First-principles data

| Formula | Theory | Remark | Activation energy (Ea) relative to the adsorbed reactant state [eV] |
|---|---|---|---|
| scission of SiFCH₃* into SiCH₃* and F* on Si-terminated MnP-type RhSi(011) (cell axes ordered b < a < c) | rev-vdW-DF2 | this method missed its lab check | 0.38 |